Calculated properties

Calculations on an O atom (bonded to 2 Ga and 1 Zn at 1.82 to 2.00 Å) (the lower in coupling of 2 such) in amorphous In-Ga-Zn-O (In:Ga:Zn = 1:4:1) (non-defective cell, melt-quench realization 4) with r²SCAN with semicore states (remark: such values missed their lab check; a learned potential made the glass) yield a ¹⁷O NMR quadrupolar coupling parameter C_Q of 4.71 MHz.
With DFT-r2SCAN, we obtain for an O atom (neighbours In at 2.03 Å (which has 5 O), In at 2.08 Å (3 O), In at 2.09 Å (5 O); 2.55 Å from the defect) at an O vacancy (charge 0; the missing O was bonded to 3 In; nearest metals In at 1.5 Å, In at 2.2 Å, In at 2.6 Å, In at 3.5 Å and Zn at 3.5 Å) in amorphous In-Ga-Zn oxide (In:Ga:Zn = 5:1:6) (remark: such values missed their lab check; a learned potential made the glass; includes a lasting rearrangement of the glass) a ¹⁷O NMR quadrupolar coupling parameter C_Q of 6.10 MHz and an asymmetry ηQ of the quadrupole coupling tensor of 0.40.
With LAK on r²SCAN geometries, we obtain for an O atom (bonded to 2 Ga and 1 Zn; 3.36 Å from the defect) at interstitial H (charge -1; as a hydroxyl; nearest metals Zn at 2.3 Å, Zn at 2.3 Å, Zn at 2.5 Å, Zn at 2.6 Å and Zn at 2.8 Å) in amorphous In-Ga-Zn-O (In:Ga:Zn = 2:1:3) (remark: such values missed their lab check; a learned potential made the glass; metals trap two of the electrons, and in HSE06 such forms are almost never as stable as charge +1; includes a lasting rearrangement of the glass) a ¹⁷O NMR quadrupolar coupling parameter C_Q of 4.58 MHz.
With HSE06 on r²SCAN geometries, we obtain for an O atom (bonded to 1 In, 1 Ga and 2 Zn; 2.89 Å from the defect) at an O vacancy with one H 2.3 Å away (charge -1; as H on metal; the missing O was bonded to 1 Ga and 3 Zn; the metals nearest to the vacant site are Ga at 1.5 Å, Zn at 1.7 Å, Zn at 1.7 Å, Zn at 2.6 Å and In at 3.4 Å) in amorphous In-Ga-Zn-O (In:Ga:Zn = 1:3:6) (remark: such values missed their lab check; a learned potential made the glass; metals trap two of the electrons, and in HSE06 such forms are almost never as stable as charge +1) a ¹⁷O NMR quadrupolar coupling parameter C_Q of 2.57 MHz.
Calculations on an O atom (bonded to 1 Ga and 3 Zn; 3.28 Å from the defect) at an O vacancy holding one H (charge -1; as H on metal; the missing O was bonded to 1 Ga and 3 Zn; nearest metals Zn at 1.7 Å, Zn at 1.9 Å, Ga at 2.2 Å, Zn at 2.6 Å and Ga at 3.2 Å) in non-crystalline Ga-Zn oxide of metal composition Ga:Zn = 1:1 with DFT-r2SCAN (remark: such values missed their lab check; a learned potential made the glass; metals trap two of the electrons; the sign means little, as η is near 1) yield a ¹⁷O NMR quadrupolar coupling parameter C_Q of 1.72 MHz and an asymmetry ηQ of the quadrupole coupling tensor of 0.97.
Calculations on an O atom (bonded to 2 In and 2 Zn at 1.97 to 2.19 Å) in amorphous In-Ga-Zn-O (In:Ga:Zn = 5:1:3) (non-defective cell, melt-quench realization 5) with LAK on r²SCAN geometries (remark: such values missed their lab check; a learned potential made the glass) yield a ¹⁷O NMR quadrupolar coupling parameter C_Q of 2.73 MHz.
Calculations on an O atom (bonded to 3 Ga; 3.03 Å from the defect) at an O vacancy holding two H (charge +2; as one H on metal and a hydroxyl; the missing O was bonded to 3 Ga; nearest metals Ga at 1.8 Å, Ga at 1.8 Å, Ga at 2.3 Å, Ga at 2.9 Å and Ga at 3.3 Å) in amorphous-phase Ga₂O₃ with HSE06 on r²SCAN geometries (remark: such values missed their lab check; a learned potential made the glass) yield a ¹⁷O NMR quadrupolar coupling parameter C_Q of 5.64 MHz.
With DFT-r2SCAN, we obtain for an O atom (bonded to 4 Zn; 3.35 Å from the defect) at an O vacancy (charge 0; the missing O was bonded to 1 In and 2 Zn; nearest metals Zn at 1.6 Å, Zn at 1.6 Å, In at 1.9 Å, Zn at 3.3 Å and Zn at 3.4 Å) in non-crystalline In-Zn oxide of metal composition In:Zn = 1:2 (remark: such values missed their lab check; a learned potential made the glass) a ¹⁷O NMR quadrupolar coupling parameter C_Q of 4.22 MHz and an asymmetry ηQ of the quadrupole coupling tensor of 0.63.